{"compound": "MgSr3SiN4", "space_group": "Pnna", "method": "r²SCAN", "mean Bader charge (Sr) [e]": 1.45, "mean Bader charge (Mg) [e]": 1.66, "mean Bader charge (Si) [e]": 3.03, "mean Bader charge (N) [e]": -2.26}
{"compound": "SnICl", "space_group": "Pnma", "method": "r2SCAN+rVV10", "field gradient Vzz (Sn) [×10²¹ V/m²]": -7.29, "field gradient's asymmetry (Sn)": 0.64, "field gradient Vzz (I) [×10²¹ V/m²]": -31.2, "field gradient's asymmetry (I)": 0.17, "quadrupole coupling size (I) [MHz]": 518, "highest NQR line (I) [MHz]": 155}